DFT results

Task: estimate the r2SCAN+rVV10 result for polar orthorhombic (Pca21) ZrO2 with Si on 6.25% of the cation sites, with the dopants filling adjacent cation planes in turn, normal to the polar phase's c axis (stress-free, Zr30Si2O64 cell, lowest unconstrained path found for polarization reversal in 32 formula units) (remark: not checked against measurements; the path passes a structure below both polar states).
Answer: ferroelectric switching barrier 0.8 meV per formula unit

Q: What does r²SCAN give for polar o-Hf0.5Zr0.5O2 with 3.12% of the cations replaced by Sr and 1.56% of the O sites left vacant as compensation (zero external stress, single Zr16Hf15SrO63 SQS cell, lowest-lying free (unconstrained) switching path found, 32-f.u. cell) (remark: not checked against measurements)?
A: The ferroelectric switching barrier is 45.2 meV per formula unit.

Task: estimate the DFT-LDA result for wurtzite ZnO with Mg on 66.7% of the cation sites ((0001) film at +2% biaxial strain, one quasi-random Mg32Zn16O48 cell, uniform polarization reversal through the layered hexagonal structure) (remark: not checked against measurements).
Answer: ferroelectric switching barrier 30.0 meV per formula unit and ΔE between final and initial polarization states, E_final − E_initial, with dopants kept on their original sites -0.3 meV per formula unit

Q: What does r2SCAN+rVV10 give for ferroelectric Pca21-phase Hf0.5Zr0.5O2 with uncompensated V_O (1.56% of O sites) (zero external stress, single Hf16Zr16O63 SQS cell, lowest-lying free (unconstrained) switching path found, 32-f.u. cell) (remark: not checked against measurements; the saddle is unconfirmed; a path that begins at a vacancy wasn't tried)?
A: The ferroelectric switching barrier is 55.0 meV per formula unit.

Task: estimate the r²SCAN result for GaN (wurtzite), Mg content 25% and Ta content 12.5% of cation sites (zero external stress, single Ga30Mg12Ta6N48 SQS cell, lowest-lying free (unconstrained) switching path found, 48-f.u. cell) (remark: not checked against measurements).
Answer: ferroelectric switching barrier 74.5 meV per formula unit

Task: estimate the HSE06 on r2SCAN+rVV10 geometries result for polar orthorhombic (Pca21) HfO2 with La on 12.5% of the cation sites and Mo on 6.25% of the cation sites (stress-free, one quasi-random Hf26La4Mo2O64 cell, uniform polarization reversal with the polar and spacer layers swapping roles) (remark: not checked against measurements).
Answer: ferroelectric switching barrier 16.2 meV per formula unit

Q: What does r2SCAN+rVV10 give for GaN (wurtzite), Ca content 16.7% and Ti content 16.7% of cation sites (zero external stress, single Ga32Ca8Ti8N48 SQS cell, lowest-lying free (unconstrained) switching path found, 48-f.u. cell) (remark: not checked against measurements)?
A: The ferroelectric switching barrier is 71.4 meV per formula unit.

Q: What does r²SCAN give for GaN (wurtzite), Zn content 8.33% and Zr content 8.33% of cation sites (zero external stress, single Ga40Zn4Zr4N48 SQS cell, lowest-lying free (unconstrained) switching path found, 48-f.u. cell) (remark: not checked against measurements)?
A: The ferroelectric switching barrier is 101.0 meV per formula unit.

Q: What does r²SCAN give for polar orthorhombic (Pca21) Hf0.5Zr0.5O2 ((001) film at -2% biaxial strain, one quasi-random Hf16Zr16O64 cell, uniform polarization reversal with oxygen crossing the cation planes, through Pbcm) (remark: not checked against measurements)?
A: The ferroelectric switching barrier is 152.4 meV per formula unit and the c-axis spontaneous polarization, half the polarization change on switching is 66.6 μC/cm2.

Q: What does GGA-PBEsol give for polar o-HfO2 with 6.25% of the cations replaced by Al and 1.56% of the O sites left vacant as compensation (zero external stress, single Hf30Al2O63 SQS cell, lowest-lying free (unconstrained) switching path found, 32-f.u. cell) (remark: not checked against measurements; may be too low; the saddle is unconfirmed)?
A: The ferroelectric switching barrier is 37.7 meV per formula unit.

Task: estimate the r2SCAN+rVV10 result for polar o-Hf0.5Zr0.5O2 with 12.5% of the cations replaced by Dy and 3.12% of the O sites left vacant as compensation (stress-free, single Hf14Zr14Dy4O62 special quasirandom structure, collective polarization reversal through the Pbcm intermediate with oxygen crossing the cation planes) (remark: not checked against measurements).
Answer: ferroelectric switching barrier 166.2 meV per formula unit, ΔE between final and initial polarization states, E_final − E_initial, with dopants kept on their original sites 24.0 meV per formula unit and c-axis spontaneous polarization, half the polarization change on switching 70.1 μC/cm2

Task: estimate the r²SCAN result for wurtzite-structure AlN with 33.3% of its cation sites occupied by Sc ((0001) film, +3% biaxial strain, Al32Sc16N48 SQS cell, homogeneous polarization switching via the h-BN-like structure) (remark: not checked against measurements).
Answer: ferroelectric switching barrier 76.2 meV per formula unit and ΔE between final and initial polarization states, E_final − E_initial, with dopants kept on their original sites 1.2 meV per formula unit